Simulation summary

BEEF-vdW run on tetragonal Ta4N5 (#87), lead on the tantalum site, 1 out of 16 (remark: doubtful: it includes the strain energy of another functional's geometry) finished: substitution energy = 7.0 eV
LDA run on rhombohedral Pt6Ga8Ge (#148), iron on the platinum site, 1 out of 12 (remark: doubtful: it includes the strain energy of another functional's geometry) finished: substitution energy = 0.9 eV
PET-OMAD-S (machine-learned potential) run on orthorhombic GaAl2P2Sb (#44), tin on the antimony site, 1 out of 5 finished: substitution energy = 0.8 eV
HSE06 run on B2 RuAl (Pm-3m), Mn substituting for Al, 1 in 16 (remark: doubtful) finished: substitution energy = 1.2 eV